First-principles data

| formula | symmetry | case | functional | remark | result |
|---|---|---|---|---|---|
| Cr4AuGeC2 | P-6m2, #187 | (11-20) surface, 7.2 Å slab | DFT (PBEsol) | - | work function φ 4.44 eV |
| Hf4AuZnN2 | P-6m2, #187 | - | HSE06 hybrid DFT | doubtful: it includes the strain energy of another functional's geometry | formation energy from the elements -1.05 eV per atom |
| Ba12Sr10CaMg | C2/m, #12 | - | PET-OMat-S (machine-learned potential) | - | atomic volume 56.9 A^3/atom |
| Mg2ScZn | P4mm, #99 | (110) surface, 17.8 Å slab | HSE06 hybrid DFT | - | calculated band gap E_g 0.00 eV |